First-principles data

PBEsol on HSE06 geometries predicts that a Ge dangling bond (backed by two Si and one Ge) (charge -1; 1.0 Å into the Si0.75Ge0.25 from the interface; nearest its centre are Ge at 0.0 Å, Si at 2.4 Å and Si at 2.5 Å) in a stack of SiO2/Si0.75Ge0.25(001) stack (unstrained substrate) (remark: atoms' shifts narrowly missed their lab check; one small model of the interface; the alloy is an ordered stand-in) has an initial-state O 1s binding-energy shift caused by the defect (one atom 3.2 Å from the defect's centre) of -0.27 eV, an initial-state O 1s binding-energy shift caused by the defect (one atom 3.3 Å from the defect's centre) of -0.29 eV, an initial-state Si 2p binding-energy shift caused by the defect (one atom 3.6 Å from the defect's centre) of -0.36 eV, an initial-state Si 2p binding-energy shift caused by the defect (one atom 3.7 Å from the defect's centre) of -0.36 eV, an initial-state Si 2p binding-energy shift caused by the defect (mean over 2 atoms 3.8 Å from the defect's centre, the lower in value of 2 sorts there) of -0.37 eV and an initial-state Si 2p binding-energy shift caused by the defect (one atom 3.8 Å from the defect's centre, the higher in value of 2 sorts there) of -0.25 eV.
PBEsol on HSE06 geometries predicts that an N dangling bond (backed by two Al and one Ga) (charge 0; spin moment 1 μB; 1.0 Å into the Al0.25Ga0.75N from the interface at the N face (000-1) of Al0.25Ga0.75N; nearest its centre are N at 0.0 Å, Al at 1.9 Å and Al at 1.9 Å) in a stack of SiO2/Al0.25Ga0.75N (polar faces) (remark: atoms' shifts narrowly missed their lab check; one small model of the interface) has an initial-state O 1s binding-energy shift caused by the defect (one atom 3.0 Å from the defect's centre) of 0.01 eV, an initial-state N 1s binding-energy shift caused by the defect (one atom 3.1 Å from the defect's centre) of -0.06 eV, an initial-state N 1s binding-energy shift caused by the defect (mean over 3 atoms 3.2 Å from the defect's centre) of -0.07 eV, an initial-state N 1s binding-energy shift caused by the defect (mean over 2 atoms 3.3 Å from the defect's centre) of -0.01 eV and an initial-state O 1s binding-energy shift caused by the defect (one atom 3.5 Å from the defect's centre) of -0.07 eV.
PBEsol on HSE06 geometries gives interstitial O (charge -2; 0.8 Å into the amorphous In3GaZn2O8 from the interface; nearest its centre are O at 0.0 Å, Zn at 2.0 Å and Zn at 2.0 Å) in a stack of a-HfO2 on a-In3GaZn2O8 (remark: atoms' shifts narrowly missed their lab check; one small model of the interface; includes a wider rearrangement of the stack) an initial-state O 1s binding-energy shift caused by the defect (one atom 3.3 Å from the defect's centre) of -0.39 eV, an initial-state Ga 2p binding-energy shift caused by the defect (one atom 3.3 Å from the defect's centre) of -0.29 eV and an initial-state O 1s binding-energy shift caused by the defect (one atom 3.5 Å from the defect's centre) of -0.48 eV.
PBEsol on HSE06 geometries predicts that an N vacancy with added F (charge 0; 0.4 Å into the GaN from the interface at the Ga face (0001) of GaN; nearest its centre are F at 0.0 Å, Ga at 1.9 Å and Ga at 2.0 Å) in a stack of Al2O3 on GaN(0001) (remark: atoms' shifts narrowly missed their lab check; one small model of the interface; the glass has partly ordered) has an initial-state O 1s binding-energy shift caused by the defect (one atom 2.8 Å from the defect's centre) of -0.14 eV, an initial-state N 1s binding-energy shift caused by the defect (one atom 2.9 Å from the defect's centre) of 0.18 eV, an initial-state N 1s binding-energy shift caused by the defect (one atom 3.0 Å from the defect's centre) of 0.19 eV, an initial-state Ga 2p binding-energy shift caused by the defect (one atom 3.1 Å from the defect's centre) of -0.03 eV, an initial-state Ga 2p binding-energy shift caused by the defect (one atom 3.2 Å from the defect's centre) of 0.13 eV and an initial-state O 1s binding-energy shift caused by the defect (one atom 3.3 Å from the defect's centre) of 0.09 eV.
PBEsol on HSE06+D3(BJ) geometries predicts that an O dangling bond (backed by two Hf) with F in place of the O (charge 0; 1.4 Å into the amorphous HfO2 from the interface; nearest its centre are F at 0.0 Å, Hf at 2.1 Å and Hf at 2.1 Å) in a stack of amorphous HfO2 on monolayer WSe2 (remark: atoms' shifts narrowly missed their lab check; one small model of the interface) has an initial-state O 1s binding-energy shift caused by the defect (one atom 3.0 Å from the defect's centre) of 0.04 eV, an initial-state Se 3d binding-energy shift caused by the defect (one atom 3.1 Å from the defect's centre) of -0.19 eV, an initial-state Hf 4f binding-energy shift caused by the defect (one atom 3.6 Å from the defect's centre) of -0.08 eV, an initial-state O 1s binding-energy shift caused by the defect (one atom 3.9 Å from the defect's centre) of -0.04 eV, an initial-state Se 3d binding-energy shift caused by the defect (one atom 4.0 Å from the defect's centre) of -0.05 eV and an initial-state O 1s binding-energy shift caused by the defect (one atom 4.0 Å from the defect's centre, the lower in value of 2 sorts there) of -0.06 eV.
PBEsol on HSE06 geometries predicts that a Ga dangling bond (backed by two As and one O) (charge -1; 0.1 Å into the GaAs from the interface; nearest its centre are Ga at 0.0 Å, O at 2.1 Å and As at 2.6 Å) in a stack of Al2O3 on Ga-terminated GaAs(001) (remark: atoms' shifts narrowly missed their lab check; one small model of the interface) has an initial-state O 1s binding-energy shift caused by the defect (one atom 3.3 Å from the defect's centre) of -0.19 eV, an initial-state O 1s binding-energy shift caused by the defect (one atom 3.5 Å from the defect's centre) of -0.19 eV, an initial-state O 1s binding-energy shift caused by the defect (mean over 2 atoms 3.6 Å from the defect's centre) of -0.21 eV, an initial-state Al 2p binding-energy shift caused by the defect (one atom 3.6 Å from the defect's centre) of -0.22 eV, an initial-state Ga 2p binding-energy shift caused by the defect (one atom 3.7 Å from the defect's centre) of -0.36 eV and an initial-state O 1s binding-energy shift caused by the defect (one atom 3.8 Å from the defect's centre) of -0.15 eV.
PBEsol on r2SCAN geometries gives an O vacancy (4.2 Å into the monoclinic ZrO2(010) from the electrode's outer plane; nearest its centre are O at 1.6 Å, Zr at 2.2 Å and Zr at 2.3 Å) in a stack of TiN(001)/m-ZrO2(010)/TiN(001) stack with 5.5 extra O atoms per nm² (remark: atoms' shifts narrowly missed their lab check; one small model of the interface) an initial-state O 1s binding-energy shift caused by the defect (one atom 1.6 Å from the defect's centre) of 0.22 eV, an initial-state Zr 3d binding-energy shift caused by the defect (one atom 2.2 Å from the defect's centre) of -0.16 eV, an initial-state Zr 3d binding-energy shift caused by the defect (one atom 2.3 Å from the defect's centre) of 0.16 eV, an initial-state O 1s binding-energy shift caused by the defect (one atom 2.4 Å from the defect's centre) of 0.25 eV, an initial-state Zr 3d binding-energy shift caused by the defect (one atom 2.5 Å from the defect's centre) of -0.05 eV and an initial-state O 1s binding-energy shift caused by the defect (one atom 2.5 Å from the defect's centre) of 0.26 eV.
PBEsol on HSE06 geometries predicts that an O vacancy (charge +2; 3.4 Å into the monoclinic HfO2 from the interface; nearest its centre are O at 0.3 Å, Hf at 2.0 Å and Hf at 2.1 Å) in a stack of monoclinic HfO2(001) on amorphous SiO2 (remark: atoms' shifts narrowly missed their lab check; one small model of the interface; atoms move off their sites; the defect has rebonded away from its first site) has an initial-state O 1s binding-energy shift caused by the defect (one atom 0.3 Å from the defect's centre) of 1.37 eV, an initial-state Hf 4f binding-energy shift caused by the defect (one atom 2.0 Å from the defect's centre) of 0.56 eV, an initial-state Hf 4f binding-energy shift caused by the defect (one atom 2.1 Å from the defect's centre, the lower in value of 2 sorts there) of 0.48 eV, an initial-state Hf 4f binding-energy shift caused by the defect (one atom 2.1 Å from the defect's centre, the higher in value of 2 sorts there) of 1.09 eV, an initial-state O 1s binding-energy shift caused by the defect (one atom 2.5 Å from the defect's centre) of 0.66 eV and an initial-state O 1s binding-energy shift caused by the defect (one atom 2.6 Å from the defect's centre, the lower in value of 2 sorts there) of 0.40 eV.
PBEsol on HSE06 geometries predicts that an O vacancy with added H (charge +3; 4.7 Å into the amorphous Al2O3 from the interface; nearest its centre are H at 0.0 Å, O at 1.0 Å and O at 2.1 Å) in a stack of a-Al2O3 on a-In3GaZn2O8 (remark: atoms' shifts narrowly missed their lab check; one small model of the interface; includes a wider rearrangement of the stack; atoms move off their sites; the passivant doesn't stay bonded at the defect) has an initial-state O 1s binding-energy shift caused by the defect (one atom 2.9 Å from the defect's centre) of 0.63 eV, an initial-state O 1s binding-energy shift caused by the defect (one atom 3.1 Å from the defect's centre, the lower in value of 2 sorts there) of 0.15 eV, an initial-state O 1s binding-energy shift caused by the defect (one atom 3.1 Å from the defect's centre, the higher in value of 2 sorts there) of 0.27 eV, an initial-state Al 2p binding-energy shift caused by the defect (one atom 3.1 Å from the defect's centre) of 0.36 eV, an initial-state Al 2p binding-energy shift caused by the defect (one atom 3.2 Å from the defect's centre) of 0.75 eV and an initial-state O 1s binding-energy shift caused by the defect (one atom 3.3 Å from the defect's centre) of 0.33 eV.
PBEsol on HSE06 geometries predicts that interstitial H (charge -1; 2.2 Å into the amorphous SiO2 from the SiO2/Hf0.5Zr0.5O2 interface nearest the channel's lower face; nearest its centre are H at 0.0 Å, Si at 1.4 Å and O at 2.4 Å) in a stack of Hf0.5Zr0.5O2/SiO2 bilayer on (001) silicon (remark: atoms' shifts narrowly missed their lab check; one small model of the interface) has an initial-state O 1s binding-energy shift caused by the defect (one atom 3.5 Å from the defect's centre) of -0.24 eV, an initial-state Si 2p binding-energy shift caused by the defect (one atom 3.6 Å from the defect's centre) of -0.64 eV, an initial-state O 1s binding-energy shift caused by the defect (one atom 3.6 Å from the defect's centre) of -0.14 eV and an initial-state Zr 3d binding-energy shift caused by the defect (one atom 3.7 Å from the defect's centre) of -0.90 eV.
PBEsol on HSE06 geometries predicts that an O vacancy with added N (charge +4; spin moment 1 μB; at the interface; nearest its centre are N at 0.0 Å, O at 1.3 Å and O at 1.4 Å) in a stack of a-HfO2 on a-InGa3Zn2O8 (remark: atoms' shifts narrowly missed their lab check; one small model of the interface; includes a wider rearrangement of the stack; atoms move off their sites) has an initial-state O 1s binding-energy shift caused by the defect (one atom 2.7 Å from the defect's centre, the lower in value of 2 sorts there) of 0.45 eV, an initial-state O 1s binding-energy shift caused by the defect (one atom 2.7 Å from the defect's centre, the higher in value of 2 sorts there) of 0.51 eV, an initial-state Zn 2p binding-energy shift caused by the defect (one atom 2.8 Å from the defect's centre, the lower in value of 2 sorts there) of 0.21 eV, an initial-state Zn 2p binding-energy shift caused by the defect (one atom 2.8 Å from the defect's centre, the higher in value of 2 sorts there) of 0.50 eV, an initial-state In 3d binding-energy shift caused by the defect (one atom 2.9 Å from the defect's centre) of 0.64 eV and an initial-state O 1s binding-energy shift caused by the defect (one atom 3.0 Å from the defect's centre, the lower in value of 2 sorts there) of 0.09 eV.
PBEsol on HSE06 geometries predicts that a Ge dangling bond (backed by three Ge) with added Cl (charge 0; 0.2 Å into the amorphous HfO2 from the interface; nearest its centre are Cl at 1.1 Å, Ge at 1.1 Å and Ge at 3.0 Å) in a stack of HfO2/Ge(001) (remark: atoms' shifts narrowly missed their lab check; one small model of the interface; includes a wider rearrangement of the stack) has an initial-state O 1s binding-energy shift caused by the defect (one atom 3.8 Å from the defect's centre) of 0.04 eV, an initial-state Hf 4f binding-energy shift caused by the defect (one atom 3.8 Å from the defect's centre) of 0.13 eV, an initial-state Ge 2p binding-energy shift caused by the defect (one atom 3.8 Å from the defect's centre) of 0.08 eV, an initial-state O 1s binding-energy shift caused by the defect (one atom 3.9 Å from the defect's centre) of 0.06 eV, an initial-state O 1s binding-energy shift caused by the defect (one atom 4.0 Å from the defect's centre, the lower in value of 2 sorts there) of -0.21 eV and an initial-state O 1s binding-energy shift caused by the defect (one atom 4.0 Å from the defect's centre, the higher in value of 2 sorts there) of 0.22 eV.